Calculated properties

amorphous form of InGaZnO4, In atom (bonded to 6 O; to 5 O without the defect; 2.14 Å from the defect) at an O vacancy (charge +2; the missing O was bonded to 3 In and 1 Ga; nearest metals In at 2.1 Å, Ga at 2.3 Å, In at 2.5 Å, In at 3.0 Å and Ga at 3.3 Å) / DFT (r2SCAN) (remark: not checked against measurements; a learned potential made the glass; includes a lasting rearrangement of the glass; without the cell's charged background, about 0.2 eV higher per unit of positive charge; with the core hole its sign may differ) / initial-state In 1s core-level shift (CLS) from the mean In binding energy in the defect-free film 0.58 eV / initial-state indium 1s core-electron binding energy minus that of the same atom without the defect 0.48 eV